GaAl$_{3}$Sr$_{4}$Si$_{4}$H$_{4}$ [#156]; PET-OMat-S (machine-learned potential); θ$_{D}$ from elastic constants 433.6 K
TaTi3N4 [P-3m1], neutral Ta-on-Ti antisite (site 2 of 2), 32-atom cell, from the pure elements; optB88-vdW (remark: doubtful: it includes the strain energy of another functional's geometry); E$_{f}$ 1.5 eV